Relaxed structures from a DFT study of a free-standing (101) film of 5 cation layers cut from tetragonal (P42/nmc) Hf0.5Zr0.5O2; indexed on a 3.6 × 3.6 × 5.2 Å cell, Hf and Zr in alternate planes, with 1 × (O replaced by 2 F) on each face per 45 Å² cell

They can include metastable forms, forms that only their symmetry keeps from distorting, and reference structures, such as a clean host or a free molecule. Many lattices were held, and may come from another functional. Learned potentials proposed many of the starting structures, and made any amorphous part.

A film (4 F, 10 Hf, 38 O and 10 Zr atoms), relaxed in r2SCAN+rVV10:
62
Lattice="7.1594 0 0 3.5797 6.2971 0 0 0 30.6" pbc="T T F"
F 5.325 2.138 7.001
F 2.912 1.587 8.07
O 7.114 0.794 8.653
O 4.947 4.311 8.7
O 8.703 3.923 8.846
Zr 5.049 1.985 8.876
Hf 3.152 5.205 9.234
O 4.723 0.024 9.298
Zr 1.46 1.939 9.501
Hf 6.854 4.861 9.481
O 6.637 2.864 10.049
O 2.039 0.009 10.229
O 3.489 2.63 10.301
O 3.148 5.519 11.175
O 7.303 4.838 11.549
O 1.35 1.937 11.66
O 5.335 1.579 12.08
Zr 5.122 6.006 12.18
Hf 3.462 2.575 12.304
Hf 6.819 2.934 12.282
O 4.965 4.023 12.483
Zr 8.818 5.918 12.617
O 3.2 0.623 13.097
O 9.281 3.896 13.179
O 7.202 0.291 13.481
O 6.913 3.215 14.261
O 3.86 2.603 14.683
O 8.628 5.845 14.717
Zr 8.906 3.662 15.193
O 5.553 5.581 15.178
Hf 3.462 0.716 15.391
Hf 7.232 0.265 15.504
O 1.555 1.701 15.591
Zr 5.442 3.617 15.684
O 5.773 1.519 16.25
O 3.352 4.624 16.212
O 7.422 4.161 16.584
O 3.472 0.907 17.382
O 0.448 0.296 17.747
O 5.229 3.524 17.803
Zr 5.475 1.346 18.309
O 2.163 3.255 18.356
Hf 3.633 4.684 18.445
Hf 7.403 4.212 18.591
O 8.881 5.683 18.693
Zr 1.993 1.288 18.831
O 7.102 2.282 19.306
O 5.976 5.502 19.345
O 4.006 1.842 19.72
O 3.68 4.949 20.421
O 1.776 1.148 20.939
O 7.744 4.274 20.85
Zr 5.75 5.336 21.417
O 5.987 0.941 21.529
Hf 3.997 1.933 21.686
Hf 7.43 2.374 21.691
Zr 9.383 5.204 21.797
O 5.503 3.369 21.865
O 2.565 3.259 22.33
O 7.34 6.295 22.354
F 4.171 5.632 22.813
F 7.458 2.318 23.599
